Task: estimate the HSE06 on r2SCAN geometries result for an O atom (bonded to 3 Ga; 3.04 Å from the defect) at an O vacancy holding one H (charge -1; as H on metal; the missing O was bonded to 2 In and 1 Ga; nearest metals In at 1.6 Å, In at 2.0 Å, In at 2.9 Å, In at 3.5 Å and Ga at 3.5 Å) in low-density non-crystalline InGaZnO4 (mass density 5.24 g/cm³) (remark: such values missed their lab check; a learned potential made the glass; metals trap two of the electrons, and in HSE06 such forms are almost never as stable as charge +1).
Answer: nuclear quadrupole coupling constant C_Q of ¹⁷O 5.89 MHz